Calculated properties

| formula | case | method | remark | result |
|---|---|---|---|---|
| bare Cu(100) | ordered monolayer of the phosphonic acid C12H27O3P (R-PO(OH)2 → RPO3H* + ½ H2, R = dodecyl), 4.51 molecules per nm², 2 per cell | optB88-vdW on rev-vdW-DF2 geometries | this kind of calculation missed its lab check; such changes were mostly too negative; noisy by about 0.05 eV | Φ_coated − Φ_uncoated -0.79 eV |
| bare W(110) substrate | ordered monolayer of the phosphonic acid C11H25O4P (R-PO(OH)2 → RPO3H* + ½ H2, R = 11-hydroxyundecyl), 3.54 molecules per square nanometre, with 1 in the computational cell | rev-vdW-DF2 | this kind of calculation missed its lab check; such changes were mostly too negative | Φ_coated − Φ_uncoated -1.93 eV |
| bare monoclinic HfO2(001) substrate | ordered monolayer of the carboxylic acid C11H5F17O2 (R-COOH → RCOO* + H*, R = 1H,1H,2H,2H-perfluorodecyl, H* on a surface anion), 3.79 molecules per square nanometre, with 1 in the computational cell | BEEF-vdW on rev-vdW-DF2 geometries | this kind of calculation missed its lab check; such changes were mostly too negative; includes a rearrangement of the surface | Φ_coated − Φ_uncoated (step in E_vac at zero band bending) 0.06 eV |
| bare Mo(110) substrate | ordered monolayer of the alcohol C18H38O (R-OH → RO* + ½ H2, R = octadecyl), 3.58 molecules per square nanometre, with 1 in the computational cell | rev-vdW-DF2 | this kind of calculation missed its lab check; such changes were mostly too negative | Φ_coated − Φ_uncoated -1.81 eV |
| clean alpha-Al2O3 (0001) | ordered monolayer of the sulfonic acid C12H26O3S (R-SO3H → RSO3* + H*, R = dodecyl, H* on a surface anion), 5.11 molecules per square nanometre, with 1 in the computational cell | r2SCAN+rVV10 on rev-vdW-DF2 geometries | this kind of calculation missed its lab check; such changes were mostly too negative | Φ_coated − Φ_uncoated (step in E_vac at zero band bending) -2.00 eV |